Ti$_3$Se$_5$ [P$\bar{1}$], $\mathrm{Va_{Se}}^{0}$ center (site 4 of 5), supercell of 32 atoms, under titanium-rich conditions by PET-MAD-S 1.6 (machine-learned potential) → ΔE$_f$ 1.1 eV
Ba$_2$ZrSnO$_6$ [Fm$\bar{3}$m], $\mathrm{Bi_{Sn}}$ center, site fraction 1/4 by SOGGA (remark: doubtful) → total spin magnetic moment of the cell 0.405 Bohr magnetons, maximum spin magnetic moment on a single atom 0.097 Bohr magnetons